DFT results

When a single Al adatom on Al(111) with 25% of the surface-layer atoms replaced by Mo is calculated with transition-state theory on PBEsol (remark: not checked against measurements; the added element's arrangement is assumed), the per-path rate constant for hopping in the lowest-barrier direction at 25 °C is 1900 s⁻¹, the per-path rate constant for hopping in the lowest-barrier direction at 100 °C is 140000 s⁻¹, the per-path rate constant for hopping in the lowest-barrier direction at 250 °C is 1.8e+07 s⁻¹ and the per-path rate constant for hopping in the lowest-barrier direction at 400 °C is 2.6e+08 s⁻¹.
We ran transition-state theory on r2SCAN+rVV10 with PBEsol's prefactor on an individual Mn atom on the (0001) surface of Hf (remark: this method missed its lab check on barriers; the adatom is metastable, as it's lower once it enters or rearranges the surface; the slab's magnetism may be an artefact; only a scale, as the barrier is under 3 kT) and found that its per-path rate constant for hopping in the lowest-barrier direction at 250 °C is 1.1e+11 s⁻¹ and its per-path rate constant for hopping in the lowest-barrier direction at 400 °C is 2.1e+11 s⁻¹.
When an individual Ge atom on the (100) surface of Pd is calculated with transition-state theory on PBEsol (remark: the same calculation in r2SCAN+rVV10 missed its lab check on barriers), the per-path rate constant for hopping in the lowest-barrier direction at 25 °C is 1.7e-08 s⁻¹, the per-path rate constant for hopping in the lowest-barrier direction at 100 °C is 0.00022 s⁻¹, the per-path rate constant for hopping in the lowest-barrier direction at 250 °C is 11 s⁻¹ and the per-path rate constant for hopping in the lowest-barrier direction at 400 °C is 4200 s⁻¹.
We ran transition-state theory on RPBE with PBEsol's prefactor on an isolated Cu adatom on Ru(0001) with 25% Bi in the top layer (remark: not checked against measurements; the clean slab's structure differs between functionals; the added element's arrangement is assumed) and found that its per-path rate constant for hopping in the lowest-barrier direction at 25 °C is 2100 s⁻¹, its per-path rate constant for hopping in the lowest-barrier direction at 100 °C is 160000 s⁻¹, its per-path rate constant for hopping in the lowest-barrier direction at 250 °C is 2.2e+07 s⁻¹ and its per-path rate constant for hopping in the lowest-barrier direction at 400 °C is 3.3e+08 s⁻¹.
When an individual F atom on the (100) surface of Nb is calculated with transition-state theory on r2SCAN+rVV10 (remark: this method missed its lab check on barriers), the per-path rate constant for hopping in the lowest-barrier direction at 25 °C is 2.2e+08 s⁻¹, the per-path rate constant for hopping in the lowest-barrier direction at 100 °C is 1.8e+09 s⁻¹, the per-path rate constant for hopping in the lowest-barrier direction at 250 °C is 2e+10 s⁻¹ and the per-path rate constant for hopping in the lowest-barrier direction at 400 °C is 7.7e+10 s⁻¹.
We ran transition-state theory on PBEsol with r2SCAN+rVV10's prefactor on Ir single adatom on one-layer WSe2, 3% biaxial stretch (remark: the same calculation in r2SCAN+rVV10 missed its lab check on barriers) and found that its per-path rate constant for hopping in the lowest-barrier direction at 25 °C is 1e-14 s⁻¹, its per-path rate constant for hopping in the lowest-barrier direction at 100 °C is 2.8e-09 s⁻¹, its per-path rate constant for hopping in the lowest-barrier direction at 250 °C is 0.0046 s⁻¹ and its per-path rate constant for hopping in the lowest-barrier direction at 400 °C is 13 s⁻¹.
We ran transition-state theory on rev-vdW-DF2 with r2SCAN+rVV10's prefactor on a lone gallium adatom on monolayer MoTe2 (remark: the same calculation in r2SCAN+rVV10 missed its lab check on barriers) and found that its per-path rate constant for hopping in the lowest-barrier direction at 25 °C is 2.4e+10 s⁻¹, its per-path rate constant for hopping in the lowest-barrier direction at 100 °C is 6.9e+10 s⁻¹ and its per-path rate constant for hopping in the lowest-barrier direction at 250 °C is 2.3e+11 s⁻¹.
When isolated Co(ads) on biaxially strained Rh(111) (ε = −1.5%, compressive) is calculated with transition-state theory on RPBE with PBEsol's prefactor (remark: not checked against measurements), the per-path rate constant for hopping in the lowest-barrier direction at 25 °C is 1.2e+10 s⁻¹, the per-path rate constant for hopping in the lowest-barrier direction at 100 °C is 3.6e+10 s⁻¹ and the per-path rate constant for hopping in the lowest-barrier direction at 250 °C is 1.2e+11 s⁻¹.
When a single W adatom on Au(111) under 3% of biaxial compression is calculated with transition-state theory on RPBE with r2SCAN+rVV10's prefactor (remark: not checked against measurements; the adatom is metastable, as it's lower once it enters or rearranges the surface; only a scale, as the barrier is under 3 kT), the per-path rate constant for hopping in the lowest-barrier direction at 250 °C is 9.9e+10 s⁻¹ and the per-path rate constant for hopping in the lowest-barrier direction at 400 °C is 1.9e+11 s⁻¹.